Calculated properties

Within DFT-HSE06, Ca$_2$ZrSnP$_3$N (Pm, No. 6) (remark: doubtful: it includes the strain energy of another functional's geometry) is found to have a formation energy per atom of -0.86 eV/atom. Within DFT-PBEsol, a vanadium substitutional on niobium in HfTaNb (P3m1, No. 156) (substituted fraction x = 1/9) is found to have a substitutional energy of 0.34 eV. The (001) surface of Y5Ir2 (C2/c) (7.1 Å film) was studied in DFT (LDA), where its average DOS within approximately ±0.2 eV of the Fermi level equals 1.004 states/eV per atom. Within DFT-r2SCAN, neutral oxygen at an interstitial site (O$_{i}$) in ordered In$_{0.5}$Al$_{0.5}$P (Pmm2, No. 25) (24-atom host supercell, chemical potentials taken from the elemental phases) is found to have a formation enthalpy of -2.12 eV. Within r2SCAN+rVV10, a BaSbAsO$_6$(11-20) slab (P312, No. 149) (5.1 Å thick) is found to have a calculated E$_g$ of 3.32 eV. Within DFT-r2SCAN, a cobalt substitutional on copper (Co$_{Cu}$) in ordered CuGa$_{0.5}$Al$_{1.5}$ (P-4m2, No. 115) (substituted fraction x = 1/8) is found to have an average DOS within approximately ±0.4 eV of the Fermi level of 0.327 states/eV per atom. The (11-20) surface of WMoAl2N4 (P3m1) (7.5 Å film) was studied in DFT-HSE06 (remark: doubtful: it includes the strain energy of another functional's geometry), where its surface energy γ equals 1.60 J m⁻². Within HSEsol, the (100) surface of TiPd3 (I4/mmm) (5.8 Å film) is found to have an electron work function of 4.48 eV. Within MACE-MPA-0 (machine-learned potential), a gallium substitutional on aluminum (Ga$_{Al}$) (12-fold site) in HfFe$_4$Al$_8$ (I4/mmm, No. 139) (substituted fraction x = 1/32) is found to have a substitutional energy of 0.26 eV. CsI$_2$Br (Pnma, No. 62) was studied in PET-MAD-S 1.6 (machine-learned potential), where its formation energy per atom equals -1.23 eV/atom. a TaNb$_2$C$_2$(11-20) slab (R-3m, No. 166) (7.8 Å thick) was studied in PET-OMat-S (machine-learned potential), where its surface energy γ equals 2.96 J m⁻². An aluminum substitutional on indium (Al$_{In}$) (site 1 of 2) in Sc$_{12}$TiIn$_3$ (P4/mmm, No. 123) (substituted fraction x = 1/6) was studied in vdW-DF3-opt2 (remark: doubtful: it includes the strain energy of another functional's geometry), where its substitutional energy equals 0.09 eV.